Computed values

DFT (PBE) run on KAgPbN2 [P-4m2] finished: theoretical density = 5.446 g/cc, average nearest-neighbor distance = 2.506 Å, average nearest-neighbor distance at the 4-coordinate Ag site = 2.373 Å
DFT (PBEsol) run on ordered Cd0.5Zn0.5S [P3m1, #156] finished: bulk modulus B = 68 GPa